near-interfacial O_i defect in an a-ZrO2/a-Al2O3 stack, interface 2, depth 2.6 Å into a-Al2O3, CN(Al) = 2 and CN(O) = 1 for charge +2, CN(Al) = 3 for charge -2 by TASK (remark: one site in one model; a metastable level in HSE06; the defect moves or rebonds away from this site; its depth differs with its charge; the same calculation in HSE06 missed its lab check) -> thermodynamic charge-state transition energy (0/-1) measured from the valence band top of amorphous ZrO2 1.24 eV